Simulation summary

(110)-oriented Ag3CuAl3 surface (space group No. 107), 10.5 Å thick film by vdW-DF-cx (remark: doubtful: it includes the strain energy of another functional's geometry) => surface energy σ 1.25 J m-2
(100)-oriented Nb2W6Mo3 surface (space group No. 12), 14.2 Å thick film by r2SCAN+SOC (remark: doubtful: it includes the strain energy of another functional's geometry) => surface energy σ 3.67 J m-2
Cd7Se2Te5 (space group No. 160), gold-for-cadmium substitution (site 4 of 7), site fraction 1/21 by r2SCAN+rVV10 (remark: doubtful: the moment doesn't fit the electron count, so bands are partly filled on this k-mesh) => net spin magnetisation per cell 0.559 Bohr magnetons, maximum spin magnetic moment on a single atom 0.100 Bohr magnetons
Sc4Sb2AsTe (space group P2/m) by DFT-r2SCAN => cell parameter a 7.086 Å, b 4.075 Å, c-axis lattice parameter 7.086 Å